GGA-PBE predicts that Li5BO4 [Pmmn] has a formation energy from the elements of -2.08 eV per atom.